Simulation summary

BaZn2Bi2 (P-3m1)
functional: optPBE-vdW
remark: doubtful: it includes the strain energy of another functional's geometry
formation energy per atom: -0.39 eV per atom

HfZr2SeSTe4 (Cm)
functional: LAK
remark: doubtful: it includes the strain energy of another functional's geometry
formation energy per atom: -1.14 eV per atom

Cs4PtO4 (I4/m)
functional: DFT (PBEsol)
formation energy per atom: -1.13 eV per atom

NbTe2 (P6_3/mmc)
functional: rVV10
formation energy per atom: -0.37 eV per atom